First-principles data

| formula | space group | case | method | remark | result |
|---|---|---|---|---|---|
| one helium atom on suspended defect-free monolayer 1H-WSe2 | - | - | transition-state theory on RPBE-D3(0) on r2SCAN+rVV10 geometries | not checked against measurements; the top may be in a higher spin state; rough, by a factor of ten or more; no tunnelling | log₁₀ of the per-pore translocation rate in s⁻¹ from gas at 25 °C and 1 bar -80.5; log₁₀ of the per-pore translocation rate in s⁻¹ from gas at 400 °C and 1 bar -32.0 |
| the aqueous reaction HCl + Hf(NH2)3(NHHf(NH2)3) → HfCl(NH2)3 + Hf(NH2)4 | - | undissociated molecules at 1 mol/L in pure water, no explicit solvent | PBE0-D3(BJ)/SMD//B3LYP-D4 | checked against only a few measurements | Gibbs free energy change for the reaction at 25 °C -112.4 kJ mol⁻¹ |
| cubic aluminium | Fm-3m | point defect Zr_Al | r2SCAN + defect scattering theory | - | specific residual resistivity (dilute limit) 6.67 μΩ cm per at.% |
| reaction Al(N(CH3)3)* → Al* + N(CH3)3* on Al/Co-terminated CoAl(110) | - | - | harmonic transition-state theory on rev-vdW-DF2 | this method missed its lab check on barriers | log10 of the forward rate constant in s⁻¹ at 200 °C 2.9; log10 of the forward rate constant in s⁻¹ at 300 °C 4.7; log10 of the forward rate constant in s⁻¹ at 400 °C 6.0; log10(k_rev/s⁻¹) at 300 °C, per site at unit coverages 9.5 |
| (In, H) co-doped anatase TiO2 (2 In_Ti + 2 H_i in 8 f.u.) | - | most stable of the configurations tested, unstressed, P1 space group, axes in the ideal anatase setting with a ≤ b | r2SCAN+rVV10 | not checked against measurements; includes local shifts around the defects | mean Ti polar displacement ⟨ua⟩ 0.014 Å; average polar displacement of Ti along b 0.035 Å; polar displacement parallel to c averaged over titanium sites 0.037 Å; polarization P from ionic displacements and formal charges 2.9 μC/cm² |
| the reaction SiCl2I2* → SiCl2I* + I* on Si-terminated tetragonal WSi2(112) | - | - | RPBE//rev-vdW-DF2 | an adsorbate has partly split | ETS − EIS, with the adsorbed reactant as initial state 0.03 eV |
| first transition state in the aqueous cleavage of the Ge-O bond of Ge(OH)3-OSiH3 (a cluster model of SiGe's oxide) by HCl | - | 3 further explicit waters, etchant at 1 mol/L, its parts already together, associative path; at this point: Ge-Cl forms | B3LYP-D4/C-PCM | - | Ge(central)–O(leaving) bond length 1.761 Å; unsigned wavenumber of the imaginary mode 80 cm^-1; forming Ge–Cl bond distance 2.877 Å; attack angle relative to the bond to the leaving group 86 ° |
| wurtzite AlN with Mg on 25% of the cation sites and Hf on 25% of the cation sites | - | stress-free, one quasi-random Al24Mg12Hf12N48 cell | r2SCAN+rVV10 | not checked against measurements | lattice parameter a 3.319 Å; cell length c 4.993 Å |